DFT results

crystal & space group & functional & result & experimental value \\
\hline
orthorhombic AmCm3V4O16 & C222 & r2SCAN & effective density of states at the valence band edge at 300 K 6.6e+20 cm^-3; energy separation to the next valence band of the same spin 0.07 eV; energy offset to the valence-band maximum of the other spin channel 1.31 eV & - \\
hexagonal Mg1 Se2 Zr1 & P6_3/mmc & r²SCAN shifted to the HSE06 gap & long-wavelength index of refraction 3.62; electronic dielectric constant 13.1; index of refraction at 589 nm 3.23; long-wavelength birefringence 0.819; optical anisotropy Δn (589 nm) 0.365; energy at which direct absorption first reaches 1 per micrometre 1.36 eV & - \\
TiS & P63/mmc & r2SCAN & shear modulus μ 82.2 GPa; Young's modulus (Y) 208 GPa; lateral contraction ratio ν 0.26; calculated density 4.48 g/cm³; bulk modulus under hydrostatic loading 143 GPa; A^U 2.5 & density = 4.46 g/cm³ \\
trigonal Rh3 Sb1 Zn2 & P-3m1 & r2SCAN & shear modulus μ 48.7 GPa; Young's modulus (Y) 134 GPa; lateral contraction ratio ν 0.38; calculated density 10.7 g/cm³; bulk modulus under hydrostatic loading 187 GPa; A^U 2.7 & - \\
Ba4As2BrCl & P2/m & r²SCAN+rVV10 shifted to the HSE06 gap & long-wavelength index of refraction 2.37; electronic dielectric constant 5.64; index of refraction at 589 nm 2.72; long-wavelength birefringence 0.020; optical anisotropy Δn (589 nm) 0.005; energy at which direct absorption first reaches 1 per micrometre 1.75 eV & - \\
rhombohedral Al3 Hf2 Ru1 & R-3m & r2SCAN & real part of the dielectric function at 633 nm -3.8; imaginary permittivity ε″ at 633 nm 19 & - \\
monoclinic K2 Np2 Se6 U1 & C2/m & r²SCAN+rVV10 & conduction-band effective mass 1.50 m0 & - \\
orthorhombic Pt3 Rh13 & Amm2 & r2SCAN & g(EF) 1.32 per eV per atom & - \\
tetragonal Co3 Ir1 La2 Si4 & P-4m2 & r2SCAN & g(EF) 0.44 per eV per atom & - \\
tetragonal In2 Se2 Te1 & I4_1md & r²SCAN+rVV10 & mean In Bader volume 21.6 Å^3; mean Te Bader volume 53.7 Å^3; mean Se Bader volume 36.4 Å^3 & - \\
triclinic Fe1 O6 V2 & P-1 & r²SCAN+U & highest spin moment in any atom-centred sphere 3.44 μ_B & - \\
orthorhombic Cu1 Pt1 Ta1 & Imm2 & r2SCAN & Ta 5d contribution to N(EF) in states per eV per Ta atom 0.71; Pt 5d contribution to N(EF) in states per eV per Pt atom 0.22; Cu 3d contribution to N(EF) in states per eV per Cu atom 0.080 & - \\
tetragonal Ba1 Fe2 O6 Sr2 & I4/mmm & HSE06 & calculated bandgap 2.9 eV & - \\
K2HfSeS2 & Cmcm & r²SCAN+rVV10 & formation energy from the elements -1.7 eV atom⁻¹ & - \\
hexagonal Ba2 Cu1 P3 Zn2 & P6_3/mmc & r2SCAN & band-gap shift per unit pressure -25.8 meV/GPa; calculated volume deformation potential of the band gap aV 1.66 eV; calculated derivative of the smallest direct gap with respect to ln V -2.20 eV; bulk modulus under hydrostatic loading 64.4 GPa & - \\
rhombohedral Fe2 Na4 O12 P3 & R-3c & r²SCAN+U & formation energy from the elements -2.4 eV atom⁻¹ & - \\